Task: estimate the r²SCAN+rVV10 result for the reaction Cu* + Cl* + 2 CNCH3(g) → Cu vacancy + CuCl(CNCH3)2(g) at a top Cu atom (originally bonded to 3 Cl) on CuCl(110) (1.60 nm² cell) (remark: not checked against measurements; the whole slab distorted, so it may not be the real surface).
Answer: overall ΔE per removed atom -0.44 eV

Q: What does DFT (r2SCAN) give for an O atom (bonded to 2 In and 1 Zn; 3.13 Å from the defect) at an O vacancy with one H 3.0 Å away (charge -1; as H on metal; the missing O was bonded to 2 In and 1 Zn; the metals nearest to the vacant site are In at 1.4 Å, In at 2.4 Å, Zn at 2.6 Å, Ga at 3.1 Å and In at 3.7 Å) in low-density a-InGaZnO4 (ρ = 4.75 g/cm³) (remark: such values missed their lab check; a learned potential made the glass; metals trap two of the electrons, and in HSE06 such forms are almost never as stable as charge +1)?
A: The C_Q(¹⁷O) is 4.33 MHz and the EFG asymmetry parameter η is 0.43.

Q: What does G0W0@ωB97X-D3(BJ)//ωB97X-D3(BJ) give for gaseous Ge(iPr)Cl3 (name: trichloro(isopropyl)germane) (remark: not checked against measurements)?
A: The binding energy of occupied level 14, counted from the highest, with levels of like energy grouped is 20.3 eV, the binding energy of occupied level 15, counted from the highest, with levels of like energy grouped is 23.0 eV, the binding energy of occupied level 16, counted from the highest, with levels of like energy grouped is 24.9 eV, the binding energy of occupied level 17, counted from the highest, with levels of like energy grouped is 25.4 eV and the binding energy of occupied level 18, counted from the highest, with levels of like energy grouped is 26.3 eV.

Task: estimate the LAK + defect scattering theory result for interstitial N next to a vacancy of Si in OsSi (Pm-3m) (remark: not checked against measurements; spin-orbit coupling would change it).
Answer: residual resistivity increase per at.% of defects, dilute limit 18.5 μΩ cm per at.%